Computed values

Calculations on monoclinic AgHg$_2$InSeS$_3$ (Cm) with PBEsol+D3(BJ) (remark: doubtful: it includes the strain energy of another functional's geometry) yield an energy of mixing from AgHg2InS4 and AgHg2InSe4 in the Cm structure of 1.143 meV/atom.